[optB88-vdW] ZrSeTe [P3m1, trigonal], nanosheet, thickness of 2 layers: mean density of states in a window of roughly ±0.2 eV centred on E_F = 0.243 states/eV per atom